Calculations on the gas-phase reaction MoO2Br2 + SiH3NHSiH3 → MoO(N(SiH3)2)(OH)Br2 (second reactant: a molecular model of an imide bridge; surface modeled: silicon nitride) with ωB97M-V//ωB97X-D3(BJ) yield a Eckart tunneling factor at the highest transition state (100 °C) of 3.4, a Eckart tunneling factor at the highest transition state (200 °C) of 2, a Eckart tunneling factor at the highest transition state (300 °C) of 1.6 and a Eckart tunneling factor at the highest transition state (400 °C) of 1.4.
Calculations on C solutes at the asymmetric Σ75 52.2° (3 -4 0)/(2 -11 10) interface in fcc Cu (lowest configuration found in the search, areal density 8.34 solute atoms/nm²) with PBEsol + Landauer transport (remark: the same calculation in r2SCAN missed its lab check on pure metals' clean boundaries; the solute changed the boundary's structure; a lower structure may exist) yield a specific resistance added to the clean boundary's of 0.368 fΩ m², a specific resistance of 0.563 fΩ m², a mean electron reflection probability of 39.7 % and a Landauer conductance per area of 0.7050 ×10¹⁵ S/m².
Calculations on the reaction Mo(C2H5)Br3* → MoBr3* + C2H5* on Mo(110) with optB88-vdW//rev-vdW-DF2 (remark: the same calculation in rev-vdW-DF2 missed its lab check; a lower path, on which other bonds change too, may exist; no saddle was found on the path; a reactant or product has no intact minimum; further bonds break past the saddle) yield an energy of the proposed path's top above the adsorbed reactant of 0.47 eV.
Calculations on a doubly H-occupied O vacancy in amorphous InGaZnO<sub>4</sub> (averaged over sites, E<sub>F</sub> = CBM, ½O<sub>2</sub> and ½H<sub>2</sub> references) with r²SCAN (remark: a learned potential made the glass; not checked against measurements; some of its traps are shallow in r2SCAN, and may ionise in a larger cell) yield a formation energy (charge 0) of 3.93 eV.
With r2SCAN+rVV10//rev-vdW-DF2, we obtain for CH<sub>2</sub>C(O)CHC(CH<sub>2</sub>)O(a) → CH<sub>2</sub>C(O)CHC(CH)O(a) + H(a) on the Rh(211) facet (remark: the same calculation in rev-vdW-DF2 missed its lab check; the slab's lower magnetic state isn't used) an activation barrier from the adsorbed reactant of 0.55 eV.
With r2SCAN + Boltzmann transport with a constant relaxation time, we obtain for TaNiB [Cmcm, No. 63] (crystal structure from r2SCAN, cell edges c, a, b in order of increasing length) (remark: this method missed its lab check on Hall coefficients for a constant mean free path; a component's sign depends on the scattering that is assumed; so anisotropic that a polycrystal's value can lie far from the mean) an ordinary weak-field Hall coefficient at 295 K (negative if electron-like) (field along a) of 3.32 ×10⁻¹⁰ m³/C, an ordinary weak-field Hall coefficient at 295 K (negative if electron-like) (field along b) of -0.321 ×10⁻¹⁰ m³/C, an ordinary weak-field Hall coefficient at 295 K (negative if electron-like) (field along c) of 0.276 ×10⁻¹⁰ m³/C and an ordinary weak-field Hall coefficient at 295 K (negative if electron-like) (averaged over directions) of 1.09 ×10⁻¹⁰ m³/C.
With r2SCAN+rVV10, we obtain for the reaction N-H* + Hf(MeCp)2Me(OMe) → N-Hf(MeCp)2Me* + MeOH (Hf(MeCp)2Me(OMe) = methoxo(methyl)bis(methylcyclopentadienyl)hafnium) at a full inhibitor layer of acetic acid (bound by AcOH + NH2* → C2H3O2* + NH3; 4.3 per nm²) on a-Si<sub>3</sub>N<sub>4</sub> with an areal density of 4.3 per nm² for NH<sub>2</sub> and 4.3 per nm² for NH (cell footprint 1.16 nm²) (remark: a spectator ligand has slipped on or left its metal; one patch of a glass that a learned potential made; the slab has a lower form) a reacting H-O distance at the transition state of 1.12 Å, a reacting Hf-N distance at the transition state of 2.55 Å, a reacting N-H distance at the transition state of 1.47 Å and a reacting Hf-O distance at the transition state of 2.10 Å.
With ωB97M-V//PBE0-D3(BJ), we obtain for the gas-phase reaction RhCp(cod) + NH3 → Rh(NH2)(cod) + CpH (cod: 1,5-cyclooctadiene) (remark: not checked against measurements) a reaction enthalpy at 298 K of 212.3 kJ/mol, a Gibbs energy of reaction at 298 K and 1 bar of 202 kJ/mol, a Gibbs energy of reaction at 500 K and 1 bar of 194 kJ/mol and a Gibbs energy of reaction at 700 K and 1 bar of 185 kJ/mol.
Calculations on tetrakis(ethylmethylamido)hafnium adsorbed on a full inhibitor layer of (dimethylamino)trimethylsilane (bound by SiMe3(NMe2) + H* → SiC3H9* + C2H7N; 2.5 per nm²) on amorphous HfO<sub>2</sub> film surface with an areal OH density of 6.7/nm² (cell footprint 1.19 nm²) with ωB97M-V//r2SCAN+rVV10 (remark: not checked against measurements; one patch of a glass that a learned potential made) yield a molecular adsorption energy (negative if bound) of -1.13 eV.
With dielectric-dependent range-separated hybrid r2SCAN, we obtain for As substituting for S in free-standing monolayer 1T-ZrS<sub>2</sub> (remark: one charge is never the lowest in HSE06 (negative U); such values missed their lab check) a transition level above valence band (+1/0) of 1.32 eV, a transition level below conduction band (+1/0) of 1.54 eV, a transition level relative to the vacuum level (+1/0) of -6.19 eV, a transition level above valence band (0/-1) of 1.25 eV, a transition level below conduction band (0/-1) of 1.60 eV and a transition level relative to the vacuum level (0/-1) of -6.25 eV.
With harmonic transition-state theory on optB88-vdW//rev-vdW-DF2, we obtain for AlH(CH<sub>3</sub>)(ads) → AlH(ads) + CH<sub>3</sub>(ads) on mixed-terminated (Al/Rh) RhAl(110) (remark: the same calculation in rev-vdW-DF2 missed its lab check on barriers; the barrier may be far too high, as the path may not begin at the reactant's lowest pose) a log10 of the backward rate constant in s⁻¹ (300 °C, per site at unit coverages) of 9.4.
With RPBE on r2SCAN+rVV10 geometries, we obtain for single cadmium adatom on suspended monolayer HfSe<sub>2</sub> (1T polytype) without defects (remark: not checked against measurements; may not be converged) a barrier to pass through the sheet from where it lands of 3.86 eV.
With RPBE, we obtain for a single Re adatom on the W(110) surface (remark: the same calculation in r2SCAN+rVV10 missed its lab check on barriers) a hopping diffusion barrier in the easiest direction of 0.995 eV.
With DFT-LDA, we obtain for polar orthorhombic (Pca21) HfO2 with Sn on 6.25% of the cation sites ((001) film at -2% biaxial strain, one quasi-random Hf30Sn2O64 cell) (remark: not checked against measurements) a lattice constant a of 5.082 Å, a lattice constant b of 4.878 Å and a lattice constant c of 5.071 Å.
Calculations on the etch step (*O)2SiF2 + H2O(g) → (*O)SiF2(OH) + *OH (H2O breaking the Si-O back bond) on F-terminated α-quartz SiO<sub>2</sub>(0001) (9.7 F/nm²) (computational cell spanning 1.44 nm² in the surface plane) with HSE06-D3(BJ)//r2SCAN+rVV10 (remark: r2SCAN+rVV10 missed its lab check on barriers; a higher saddle may lie on the way) yield an activation barrier (from the adsorbed state) of 1.17 eV, a transition-state energy (relative to the separated reactants) of 0.90 eV and a reverse barrier of 1.01 eV.
With detailed balance with unit sticking on optB88-vdW//rev-vdW-DF2, we obtain for adsorbed Al(C<sub>2</sub>H<sub>5</sub>)Br<sub>2</sub> on Al-terminated Al<sub>3</sub>Ti(110) (remark: the same calculation in rev-vdW-DF2 missed its lab check on binding energies; some starts fell apart, so it may be short-lived) a log10 of the desorption rate constant in s⁻¹ (200 °C) of -2.1, a log10 of the desorption rate constant in s⁻¹ (300 °C) of 1.4 and a log10 of the desorption rate constant in s⁻¹ (400 °C) of 3.7.
With r²SCAN, we obtain for Ca-substituted m-phase Hf<sub>0.5</sub>Zr<sub>0.5</sub>O<sub>2</sub> (P21/c) with a Ca cation fraction of 3.12% and a compensating O-vacancy fraction of 1.56% (on a (001) polar-phase template at +2% epitaxial strain, in its own energetically favored orientation, one Zr<sub>16</sub>Hf<sub>15</sub>CaO<sub>63</sub> quasirandom configuration) (remark: not checked against measurements) a shortest edge of the pseudocubic cell of 5.157 Å, a middle edge of the pseudocubic cell of 5.159 Å and a longest edge of the pseudocubic cell of 5.374 Å.
With PBEsol ΔSCF on r2SCAN+rVV10 geometries, we obtain for an O atom (in OH; bonded to H, and to Al of the surface) of reacted H2O (split into OH (on Al) and H (on N)) on bare AlN (10-10) substrate (adsorption density 1.08 nm⁻²) (remark: not checked against measurements; other products may be lower) a core-level O 1s binding-energy shift (relative to O bonded to 2 H in gaseous H2O) of -4.21 eV.
Calculations on a Ga dangling bond (backed by three N) with added F near the interface of SiO2 on the polar faces of Al0.25Ga0.75N (0.6 Å from interface 1 on the Al<sub>0.25</sub>Ga<sub>0.75</sub>N side, metal-face Al<sub>0.25</sub>Ga<sub>0.75</sub>N(0001) in contact with SiO<sub>2</sub>) with r²SCAN (remark: one site in one model; shallow levels aren't counted; a lower structure may be missing; the passivant also bonds to other atoms) yield a stable charge across the gap of Al0.25Ga0.75N of 0.00 e.
With TASK, we obtain for tungsten in place of indium plus added hydrogen close to where amorphous Al<sub>2</sub>O<sub>3</sub> meets the (001) surface of bixbyite-phase In<sub>2</sub>O<sub>3</sub> (6.6 Å from interface 1, on the bixbyite In<sub>2</sub>O<sub>3</sub> side) (remark: one site in one model; one charge is only metastable; the passivant doesn't stay bonded at the defect; the same calculation in HSE06 missed its lab check) a transition level above valence band of bixbyite In2O3 (+3/+2) of 2.80 eV.
With rev-vdW-DF2//r2SCAN+rVV10, we obtain for the reaction [C6H5O]* + MoCl5 → Cl* + [C6H5O]MoCl4 at a full inhibitor layer of phenol (bound by phenol + OH* → C6H5O* + H2O; 3.6 per nm²), less one molecule per cell, on amorphous Al2O3 with 7.2 OH per nm² (1.11 nm² cell) (remark: not checked against measurements; one patch of a glass that a learned potential made; the separated products may be too high; the slab has a lower form) a reaction energy (from the separated reactants to the separated products) of 0.09 eV.
Calculations on the aqueous cleavage of the In-O bond of In(OH)2(H2O)-OSn(OH)3 (a cluster model of an oxide of In, Ga, Zn or Sn, such as IGZO or ITO) by HCl (microsolvated by 3 additional H2O, c(preassociated etchant) = 1 mol/L, entering ligand first adds to the metal center) with PBE0-D3(BJ)/SMD//B3LYP-D4 (remark: this method missed its lab check; includes the metal's uptake of water; the metal may hold too few waters; forms with a further bridge, which can be much lower, were left out) yield a Gibbs energy of the reactant complex relative to the separated reactants (25 °C) of -109.7 kJ/mol, a Gibbs energy of the first transition state relative to the separated reactants (In-Cl forms, 25 °C) of -79.9 kJ/mol, a Gibbs energy of the intermediate relative to the separated reactants (with the bond whole and a new group other than water on the metal, 25 °C) of -132.1 kJ/mol, a Gibbs energy of the second transition state relative to the separated reactants (In-O breaks, 25 °C) of -92.8 kJ/mol and a Gibbs energy of the product complex relative to the separated reactants (25 °C) of -99.6 kJ/mol.
With ωB97X-D3(BJ), we obtain for gaseous RhOI2 (name: diiodooxorhodium) a Hirshfeld charge on the Rh atom of 0.40 e, a Hirshfeld charge on the O atom of -0.21 e, a Hirshfeld charge on each I atom of -0.10 e, a Hirshfeld spin population on the Rh atom of 0.56, a Hirshfeld spin population on the O atom of 0.45 and a Hirshfeld spin population on each I atom of -0.01.
With r2SCAN+rVV10, we obtain for the tetragonal (P42/nmc) phase of Hf<sub>0.5</sub>Zr<sub>0.5</sub>O<sub>2</sub> doped with Mg on 3.12% of cation sites, with 1.56% of the O sites vacant for charge compensation (on a (111) polar-phase template at -3% epitaxial strain, in its own energetically favored orientation, one Zr<sub>16</sub>Hf<sub>15</sub>MgO<sub>63</sub> quasirandom configuration) (remark: not checked against measurements; the tetragonal cell is distorted, and is tetragonal only on average) a shortest edge of the pseudocubic cell of 5.104 Å, a middle edge of the pseudocubic cell of 5.107 Å and a longest edge of the pseudocubic cell of 5.247 Å.
Calculations on a free-standing (110) film of 8 cation layers cut from polar orthorhombic (Pca21) ZrO2 (polar axis c, with 5 H2O taken up on each face per 37 Å² cell) with r2SCAN+rVV10 (remark: not checked against measurements; some molecules are loosely bound and turn easily; sensitive to the arrangement of H) yield a magnitude of the difference between its faces' vacuum levels of 0.01 eV and a change in ionisation energy from the bare film (from the bulk band edge, mean of both faces) of -0.35 eV.
With r²SCAN, we obtain for hydrogen interstitial near the heterointerface of an amorphous Al<sub>2</sub>O<sub>3</sub> film on amorphous InGa<sub>3</sub>Zn<sub>2</sub>O<sub>8</sub> (within amorphous InGa<sub>3</sub>Zn<sub>2</sub>O<sub>8</sub>, 1.3 Å off interface 2, attached to 1 O in charge state q = +1, to 1 Ga and 1 In in charge state q = -1, electron chemical potential at the VBM of a-InGa<sub>3</sub>Zn<sub>2</sub>O<sub>8</sub>, H<sub>2</sub> molecules as reference) (remark: one site in one model; not checked against measurements) a formation energy (charge +1) of -2.17 eV and a formation energy (charge 0) of 2.30 eV.
Calculations on the reaction SiH3Me → SiH2Me* + H* (opening one of the surface's Si-Si bonds; SiH3Me = methylsilane) on Si(100)-(2×1), with one Cl on each dimer atom (1.18 nm² cell) with optB88-vdW//r2SCAN+rVV10 (remark: not checked against measurements) yield a reaction energy (from the separated reactants to the adsorbed products) of 0.66 eV.
Calculations on an O atom (bonded to 1 In, 1 Ga and 1 Zn; 3.11 Å from the defect) at interstitial H (charge -1; as H on metal; nearest metals In at 1.7 Å, Ga at 2.5 Å, Ga at 2.6 Å, Zn at 3.2 Å and Ga at 3.3 Å) in amorphous In-Ga-Zn oxide (In:Ga:Zn = 2:2:1) with r²SCAN (remark: such values missed their lab check; a learned potential made the glass; usually not the lowest form at this charge; includes a lasting rearrangement of the glass) yield a quadrupole coupling C_Q of ¹⁷O of 4.47 MHz and a field-gradient asymmetry η of 0.13.
Calculations on hydroxylated anatase TiO<sub>2</sub>(001) (4.7 terminal OH per nm²) with adsorbed H<sub>2</sub>O<sub>2</sub> (not dissociated, surface concentration 0.78E14 cm-2) with r2SCAN+rVV10 (remark: the real surface's reconstruction is left out) yield a deformation energy of the surface of 0.30 eV, a deformation energy of the adsorbate of 0.03 eV, an interaction energy of the deformed adsorbate and surface of -1.10 eV, a nonlocal dispersion term of the adsorption energy of -0.18 eV, a zero-point energy change on adsorption of 0.08 eV and a highest harmonic wavenumber of the adsorbate of 3702 cm-1.
With transition-state theory on r2SCAN+rVV10, we obtain for the reaction Si-C + H2O → Si-OH + H-C of one molecule with one Si-C bond in organosilicate glass (SiCOH) with 25% of the bridging O atoms replaced by CH<sub>2</sub> (Si<sub>32</sub>C<sub>16</sub>O<sub>48</sub>H<sub>32</sub> supercell) (one bond chosen for a low TS, 1.84 Å long, coordination 2 O + 2 C at the attacked Si and 2 H + 2 Si at the leaving C, angles to the bond at that C 105°, 113°, 122°) (remark: not checked against measurements; the glass is a bond-switching model; no tunnelling or back reaction) a log10 of the prefactor in s⁻¹ (including the zero-point term, 25 °C) of 13.7, a log10 of the rate constant in s⁻¹ (once the molecule is beside the bond, 400 °C) of -2.8, a log10 of the rate per bond in s⁻¹ (in equilibrium with the gas at 1 bar, 400 °C) of -7.3, a log10 of the prefactor in s⁻¹ (including the zero-point term, 400 °C) of 12.5, a log10 of the rate constant in s⁻¹ (once the molecule is beside the bond, 900 °C) of 3.3 and a log10 of the rate per bond in s⁻¹ (in equilibrium with the gas at 1 bar, 900 °C) of -2.1.
With HISS + transition-state theory with r2SCAN prefactors, we obtain for an interstitially incorporated H<sub>2</sub> molecule in amorphous indium-gallium oxide (In:Ga molar ratio of 3:1) (mean across sites adjacent to voids) (remark: a learned potential made the glass; not checked against measurements) a log10 of the lowest-barrier hop's rate per second (charge 0, from H2 to one H on metal and a hydroxyl, at 100 °C) of 3.9, a log10 of the lowest-barrier hop's rate per second (charge 0, from H2 to one H on metal and a hydroxyl, at 250 °C) of 6.4 and a log10 of the lowest-barrier hop's rate per second (charge 0, from H2 to one H on metal and a hydroxyl, at 400 °C) of 7.7.
With optB88-vdW//rev-vdW-DF2, we obtain for CH<sub>3</sub>NHCH<sub>2</sub>(a) → CH<sub>3</sub>NHCH(a) + H(a) on the Ir(111) facet (remark: not checked against measurements) a reaction energy (each species adsorbed separately) of -0.09 eV.